crystal & symmetry & system & lab value & functional & remark & result \\
\hline
B$_6$TiV$_2$ & P6/mmm, no. 191 & - & - & r²SCAN & - & net magnetization 0.00 μ_B/atom \\
TlBiO2(NO3)2 & P-1 & - & - & r2SCAN+rVV10 & - & cell volume per atom 12.2 Å^3/atom \\
H$_2$K$_2$O$_5$Te & P-1, no. 2 & - & - & DD-r2SCANH with spin-orbit coupling & - & theoretical band gap 7.11 eV \\
In$_2$O$_6$Te & P4$_2$/mnm, no. 136 & - & - & r2SCAN+rVV10 & - & net magnetization 0.00 μ_B/atom \\
Zn-doped GaAs (10^19.7 cm⁻³) grown at 1000 °C with an anion share of 0.4 & - & - & - & VASP (PBEsol with hybrid band edges) & - & log10 of the free hole concentration p in cm⁻³ 19.70; thermodynamic supersaturation -0.211 eV \\
Tb$_2$CH$_2$ & P-3m1, no. 164 & - & - & r²SCAN & - & formation energy from the elements -0.67 eV/atom \\
As$_2$CsRh$_2$(001) surface & I4/mmm, no. 139 & - & - & r2SCAN+rVV10 & - & workfunction 1.57 eV \\
N$_4$O$_3$Si$_3$Y$_2$ & P-42$_1$m, no. 113 & - & - & r²SCAN & - & formation energy from the elements -2.34 eV/atom \\
Al$_8$As$_9$Hg(100) surface & I-4m2, no. 119 & alternate slab termination & - & r²SCAN & - & γ$_{surf}$ 0.81 J m⁻² \\
+1.5%-strained HO–Si(NH)–O–Si–SH dimer surface & - & - & - & Quantum ESPRESSO (PBE, equivalent core) & - & shift of the oxygen 1s core level 0.11 eV; 2p core-level shift (CLS) of the right-hand silicon atom 1.52 eV \\
NdP$_2$Ru$_2$ & I4/mmm, no. 139 & - & - & r²SCAN & 4f moments left out & net magnetization 0.00 μ_B/atom \\
PdPtSi & C2/m, no. 12 & - & - & r²SCAN & - & ρ$_{calc}$ 11.86 g/cm3; E$_{compound}$ − E$_{competing}$ phases 32 meV/atom; cohesive energy E$_c$ 5.52 eV/atom; density of states at the Fermi energy 0.30 per eV per atom \\
LaSb$_2$(112) surface & I4/mmm, no. 139 & - & - & r2SCAN+rVV10 & - & γ$_{surf}$ 0.66 J m⁻² \\
Sn dopant in Al$_{32}$Ga$_{16}$N$_{48}$ under an applied strain of −1% & - & - & - & HSE (32% exact exchange) & - & energy above the composition-weighted average of the unstrained binaries 25 meV per cation \\
NiO/MgO/Pd(100) system with a NiO overlayer at a strain of −1.5% & - & - & - & VASP (PBE+U) & - & work function 3.45 eV; E$_{ordering}$ -187 meV; work of separation -0.472 J m⁻² \\
Si: silicon with 1 Pd and 2 H added, and 1 Si removed, in charge state −1, structure cfa197 & - & - & - & our DFT code (PBEsol) & - & relative energy (starting structure = 0) -0.65 eV \\
matlockite-type BaClH & - & - & density = 4.08 g/cm³ (PbClF type, 298 K) & r²SCAN & - & ρ$_{calc}$ 4.12 g/cm3; E$_{compound}$ − E$_{competing}$ phases -42 meV/atom; cohesive energy E$_c$ 3.75 eV/atom \\
ordered ZnHf$_{0.5}$Ti$_{0.5}$N$_2$(100) surface & Pmn2$_1$, no. 31 & - & - & r2SCAN+rVV10 & - & ionization potential (semilocal DFT) 4.44 eV; electron affinity (semilocal DFT) 2.81 eV \\
AgPt & Fd-3m, no. 227 & - & - & r²SCAN & - & net magnetization 0.00 μ_B/atom \\
GaP region 0.6 µm thick with a doping level of 1 × 10¹⁵ cm⁻³ & - & - & - & PBEsol & - & ΔE$_f$ relative to the binaries 0.0 meV/atom \\
Al$_2$LaPd & Cmcm, no. 63 & - & - & r²SCAN & - & formation energy from the elements -0.78 eV/atom \\
PtW2Mo6Se16 & P3m1 & - & - & r2SCAN+rVV10 & - & formation energy from the elements -0.62 eV/atom \\
AuLa(311) surface & Fm-3m, no. 225 & - & - & PBE & - & γ$_{surf}$ 0.76 J m⁻² \\
La$_3$S$_3$Sb & P2$_1$3, no. 198 & - & - & HSE06 & - & theoretical band gap 1.49 eV \\
AcInSi(013) surface & Imma, no. 74 & - & - & r²SCAN & - & γ$_{surf}$ 0.76 J m⁻² \\
rock-salt TlBr & Fm-3m & - & - & the study of doping limits (r2SCAN, against HSE06's band edges) & - & n-type doping limit below the conduction band minimum 0.52 eV; p-type doping limit above the VBM -0.37 eV; lower of the n-type and p-type doping limits -0.37 eV \\
B$_2$LaRh$_3$(11-21) surface & P6/mmm, no. 191 & - & - & r2SCAN+rVV10 & - & γ$_{surf}$ 1.95 J m⁻² \\
beryllium-doped GaAs with a dopant concentration of 10^20.55 cm⁻³, annealed at 550 °C after growth at 1000 °C, an anion share of 0.75 and a hydrogen partial pressure of 10^−1 bar & - & - & - & VASP (PBEsol with hybrid band edges) & - & log10 of the free hole concentration p in cm⁻³ 20.34; acceptor level above the valence band maximum 0.0202 eV; thermodynamic supersaturation 0.0154 eV \\
AlPd$_2$Ti & P6$_3$/mmc, no. 194 & NSP calculation & - & r²SCAN & - & cell volume per atom 15.4 Å^3/atom \\
GaLa$_2$Rh$_2$(11-1) surface & C2/c, no. 15 & - & - & PET-MAD, on structures that it relaxed and DFT didn't & on (11−1), nearest to La and Rh & activation energy for N$_2$* dissociation (ML potential energies and geometries) 1.15 eV; energy of the N$_2$ dissociation transition state, optimised and evaluated with a machine-learned interatomic potential -0.31 eV \\
BaAg2SiSe4 & I-42m & - & - & r²SCAN & - & cell volume per atom 26.3 Å^3/atom \\
HfO2: monoclinic HfO2 with 4 O added, structure 58ce1d & - & - & - & our DFT code (PBEsol) & - & relative energy (starting structure = 0) 0.10 eV \\